According to HSE, an O vacancy (charge +1; the missing O was bonded to 2 In and 1 Ga; nearest metals In at 1.9 Å, In at 2.2 Å, Ga at 2.9 Å, Ga at 3.2 Å and Zn at 3.2 Å) in amorphous InGaZnO4 of low density (5.53 g/cm³) (remark: not checked against measurements; a learned potential made the glass) has an energy with respect to the mean of the two adjacent charge states (positive means this state is never stable) of 0.36 eV. At the r²SCAN level, Mg diffusion by exchange with a vacancy in NiAl (Pm-3m, #221) (replacing aluminum, with an aluminum-site vacancy as its partner) shows a q_Bader(Mg) at the transition state of 1.59 e, a m_Mg at the TS of 0.0 μ_B, a saddle-point relaxation volume of 3.3 Å3, a shortest Mg-Ni interatomic distance at the saddle point of 2.52 angstrom and a shortest Mg-Al interatomic distance at the saddle point of 2.80 angstrom. At the RPBE at r2SCAN's lattice level, the Sn–C complex (Sn_Si–C_O) in α-quartz SiO2 (P3_221, #154) (defect charge -1, C1 point symmetry) shows a bond length r(C–Si) in the defect centre of 1.798 angstrom. At the r²SCAN level, CoSi2 (Fm-3m, #225) (CaF2-type, uniaxial tensile stress along [111] superimposed on a fixed hydrostatic pressure of 8 GPa, other stresses relaxed, stress and strain measured from the pressurized state) shows a true stress in tension at 1% strain of 2.70 GPa, a true stress in tension at 2.5% strain of 6.55 GPa, a true stress in tension at 5% strain of 11.8 GPa, a true stress in tension at 7.5% strain of 14.9 GPa, a true stress in tension at 8.8% strain of 15.7 GPa and a true stress in tension at 9.4% strain of 15.8 GPa.